DFT results

When the reaction Hf(NH)Br2* → Hf(NH)Br* + Br* on Hf/N-terminated HfN(100) is calculated with rev-vdW-DF2 (remark: the program warned about an electronic state), the Hf-Br distance in the transition state (breaking bond) is 3.49 Å, the magnitude of the transition state's imaginary frequency (rigid slab) is 46 cm-1, the net Bader charge on the adsorbate in the transition state is -1.08 e and the zero-point correction to the forward barrier is 0.00 eV.